Simulation summary

Calculations on neodymium oxychloride in No. 67 with PBEsol yield a magnetic moment per atom of 0.00 μ_B/atom.
Calculations on CGa₂Ni₂Y in No. 139 with PBE yield a formation energy from the elements of -0.24 eV atom⁻¹.
With PBE, we obtain for rutile TiO2 in P42/mnm (+1.5% biaxial strain in the (001) plane) a softest optical mode frequency at q = 0 (negative if unstable) of -133.1 cm⁻¹.
With r2SCAN0, we obtain for GaN₄Sc₂Y in No. 123 (on the lattice of YSc2InN4) a calculated Eg (direct) of 2.468 eV.
With GFN1-xTB (tight binding), we obtain for Ga4AlP5 in R3m a bulk modulus K of 69 GPa.
With PBEsol, we obtain for Ge₅Si₅Sn₂ in No. 6 a unit-cell edge length a of 6.991 Å, a lattice parameter b of 4.051 Å, a cell length c of 9.910 Å, a ρ of 4.383 g/cc, an average nearest-neighbor distance ⟨dNN⟩ of 2.425 Å and a conventional unit-cell parameter β of 90.09 degrees.
With PBE, we obtain for Ge₂PbSi in No. 156 (remark: doubtful: it includes the strain energy of another functional's geometry) a formation energy from the elements of 0.29 eV atom⁻¹.
Calculations on CaCdBiF in P4/nmm with PBEsol yield a calculated Eg (direct) of 0.307 eV.